crystal, space group, system, theory, lowest optical phonon frequency at Γ (imaginary shown as negative) [cm^-1]
Ti3Ta3Al2C4, P3m1, -, SevenNet-l3i5 (machine-learned potential), 39.62
cubic Na3Sb (sodium antimonide), No. 225, in the unit cell of Na3As, PBEsol, 120.3
tetragonal Al2 Ru1, No. 139, under 12 GPa, revPBE, 276.4
orthorhombic Co1 Fe1 Ni1 Pt1, No. 47, -, PET-OMat-S (machine-learned potential), 129.8
trigonal Ba1 Cd2 P2, No. 164, (11-20) plane strained biaxially by +0.5%, PBE, 66.29
InGaAl2O6, R3, -, MACE-MPA-0 (machine-learned potential), 159.8
cubic perovskite BaMoO3, No. 221, under 2 GPa, PBE, 142.2
Sr2HfSnO6, Fm-3m, at 2 GPa, MACE-MPA-0 (machine-learned potential), -165.1